Computed values

When wurtzite GaN containing 16.7 at.% erbium relative to total cations (relaxed lattice parameters and positions (zero stress), one Ga40Er8N48 SQS, no configurational averaging) is calculated with DFT-LDA (remark: not checked against measurements), the electromechanical coupling coefficient k_t² is 5.4 %. We ran PBEsol ΔSCF on r2SCAN+rVV10 geometries on a surface O atom (bonded to Zr, and to Hf of the adsorbate; accepting an H bond from O; 0.4 Å above the adsorbate-free surface's top heavy atom) beside the adsorbed product of the step O-H* + Hf(NMe2)4 → O-Hf(NMe2)3* + HNMe2 on hydroxylated m-ZrO2(-111) at a bridging OH coverage of 4.5 nm⁻² (adsorbed at an areal density of 0.75/nm²) (remark: its lab check passed, but had no case like this; the product may have lower forms) and found that its binding energy Eb of the oxygen 1s level with respect to the vacuum level of the surface without adsorbates (calibrated to one measured line) is 534.62 eV and its O 1s chemical shift referenced to the substrate's own O 1s line is -0.21 eV. We ran RPBE//rev-vdW-DF2 on AlH(CH2CHCH2)* → Al(CH2CHCH2)* + H* on Al/Ir-terminated IrAl(110) (remark: this method puts whole depositions too far uphill) and found that its surface reaction energy ΔE, each adsorbate in its own cell is -0.16 eV. We ran r2SCAN+rVV10 on a short-circuited TiN(111)/Hf0.5Zr0.5O2(001)/TiN(111) capacitor with a polar Pca2_1 film and Ti-terminated electrodes (8 cation monolayers, chemically ordered, rocksalt TiN epitaxially strained to the ferroelectric, atomically sharp interfaces, monodomain, P referenced to the Fm-3m fluorite phase) (remark: this method missed its lab check; includes any change in the interface's bonding) and found that its change in the interfacial barrier EC − EF on ferroelectric switching (P away from minus toward the electrode) is 0.34 eV, its electron barrier for polarization away from the electrode minus that for polarization toward it, with the difference scaled to a thick film is 0.38 eV and its screening length λ_eff is 0.031 angstrom. When SiHOC(CH3)(CHC(CH3)(O))_ads → acac_ads + SiH_ads on PtSi(011) (Si termination, b < a < c) (acac: acetylacetonate) is calculated with harmonic transition-state theory on r2SCAN+rVV10//rev-vdW-DF2 (remark: the same calculation in rev-vdW-DF2 missed its lab check on barriers; a much lower path may exist), the log10 kf(200 °C) in s⁻¹ is -3.8, the log10 kf(300 °C) in s⁻¹ is -0.5, the log10 kf(400 °C) in s⁻¹ is 1.8 and the log10 of the site-normalized backward rate constant in s⁻¹ at unit coverages, 300 °C is 3.8. When the reaction Al(acac)* + 2 F* → Al vacancy + AlF2(acac)(g) at a top Al atom (originally bonded to 4 F and 2 O) on amorphous AlOF (rebuilt surface, 1.39 nm² simulation cell) is calculated with RPBE//r2SCAN+rVV10 (remark: not checked against measurements; one site of one small amorphous model), the desorption energy of the etching product is 2.20 eV. When substitutional F on the O site in amorphous Ga-Zn-O (Ga:Zn = 1:5) (EF at the CBM, chemical potentials referenced to ½F2 and ½O2) is calculated with HSE06 (relaxed in HSE06) (remark: a learned potential made the glass; not checked against measurements), the standard deviation of the site-dependent formation energy for the charge state q = +1 is 0.31 eV. When an O atom (in HMoO3; bonded to Mo, and to Hf of the surface; one of 2 alike) of the adsorbed product of the step O-MoO2Cl* + H2O → O-MoO2(OH)* + HCl (earlier: MoO2Cl2 binds at O-H and loses Cl as HCl) on hydroxylated (-111) surface of monoclinic HfO2 with 2.3 terminal and 2.3 bridging OH groups per nm² (adsorbed at an areal density of 0.76/nm²) is calculated with PBEsol ΔSCF on r2SCAN+rVV10 geometries (remark: not checked against measurements; the product may have lower forms), the chemical shift ΔEb of the oxygen 1s binding energy relative to oxygen bonded to molybdenum in MoO2Cl2 vapour is -2.51 eV. When orthorhombic AlLu (No. 57) (geometry optimized at the r²SCAN level, axis convention c < a < b) is calculated with r2SCAN + SOC + Boltzmann transport with a constant relaxation time (remark: the same calculation in r2SCAN missed its lab check on Hall coefficients for a constant mean free path; the mean Hall coefficient's sign depends on the scattering that is assumed), the ordinary Hall coefficient R0 at 295 K in a weak field parallel to a (negative for electron-like carriers) is 3.22 ×10⁻¹⁰ m³/C, the ordinary Hall coefficient R0 at 295 K in a weak field parallel to b (negative for electron-like carriers) is -0.258 ×10⁻¹⁰ m³/C, the low-field ordinary Hall coefficient RH at 295 K for B ∥ c is 1.69 ×10⁻¹⁰ m³/C and the orientationally averaged weak-field ordinary Hall coefficient at 295 K is 1.55 ×10⁻¹⁰ m³/C. We ran r2SCAN meta-GGA on helium trapped by the silicon vacancy in orthorhombic NiSi (No. 62) (He coordinated by 6 Ni and 4 Si) and found that its d_min(He-Ni) is 2.37 angstrom, its d_min(He-Si) is 2.70 angstrom and its He offset from the closest perfect-lattice Si position (a vacancy) is 0.23 angstrom. We ran r2SCAN meta-GGA on an In atom (bonded to 5 O; to 6 O without the defect; 2.85 Å from the defect) at an O vacancy holding one H (charge -1; as H on metal; the missing O was bonded to 3 In and 1 Zn; nearest metals Ga at 1.7 Å, In at 1.7 Å, In at 2.5 Å, In at 2.9 Å and Zn at 3.2 Å) in amorphous mixed oxide of indium, gallium and zinc in the atomic proportions 4:1:1 (remark: such values missed their lab check, which had only other elements; a learned potential made the glass; metals trap two of the electrons, and in HSE06 such forms are almost never as stable as charge +1) and found that its nuclear quadrupole interaction constant C_Q(¹¹⁵In) is 284 MHz and its asymmetry parameter η of the electric field gradient tensor is 0.87. When a Ga atom (with a share of the trapped electrons; neighbours O at 1.84, 1.89 and 1.95 Å; nearest metal Zn at 2.37 Å; 2.61 Å from the defect) at an O vacancy holding one H (charge -1; as H on metal; the missing O was bonded to 3 In and 1 Ga; nearest metals In at 1.8 Å, In at 2.4 Å, Ga at 2.6 Å, In at 3.5 Å and In at 3.6 Å) in amorphous mixed oxide of indium, gallium and zinc in the atomic proportions 2:1:1 is calculated with r2SCAN ΔSCF (remark: not checked against measurements; a learned potential made the glass; it may ionize in a larger cell; metals trap two of the electrons, and in HSE06 such forms are almost never as stable as charge +1; includes a lasting rearrangement of the glass; without the cell's charged background, about 0.2 eV higher per unit of positive charge), the Ga 2p chemical shift in binding energy, referenced to the average of all Ga sites in the defect-free film is -1.08 eV.